monoclinic MoZrHfN2 (Cm) by r2SCAN meta-GGA => mean bond length between the Mo site and its 3 nearest neighbours 2.158 Å